Simulation summary

| compound | symmetry | method | result |
|---|---|---|---|
| YNi2GeSi | I4mm | DFT (r2SCAN) | volume per atom 15.3 Å3/atom |
| orthorhombic Ca2Ir2Ni | Immm | DFT (r2SCAN) | electronic density of states N(EF) with SO coupling 0.48 per eV per atom; atomisation energy per atom including spin-orbit effects 4.70 eV atom⁻¹ |
| hexagonal BiCY2 | P63/mmc | DFT (r2SCAN) | mean Bader charge on yttrium atoms 1.71 e; mean Bader charge on carbon atoms -2.35 e; mean Bader charge on bismuth atoms -1.07 e |
| spinel CdIn2O4 | Fd-3m | r²SCAN shifted to the HSE06 gap | α at 589 nm (direct transitions only) 0.00 per μm; theoretical maximum power conversion efficiency of a 0.5 μm thick solar cell from direct absorption 5.4 % |
| triclinic C10H10N2NaO4ReS2 | P-1 | r²SCAN+rVV10 | E_f -0.45 eV atom⁻¹ |
| orthorhombic HfNbP | Pnma | DFT (r2SCAN) | reflectivity (450 nm) 52 %; reflectivity (550 nm) 54 %; reflectivity (633 nm) 54 %; reflectivity (650 nm) 55 % |
| triclinic Cl8Cu2KV | P-1 | r²SCAN+rVV10 | Néel point 77 K; magnetic ordering temperature in the mean-field approximation 235 K; Weiss temperature -10 K; bandwidth of the spin-wave dispersion 479 meV; maximum magnon velocity v_max 32 km/s; min. magnon speed 19 km/s |
| monoclinic AsFO4Ti | C2/c | DFT (r2SCAN) | elastic constant C44 35.8 GPa; elastic constant C55 88.2 GPa; elastic constant C66 55.1 GPa; elastic constant C15 -50.3 GPa; elastic constant C25 -1.9 GPa; elastic constant C35 19.0 GPa |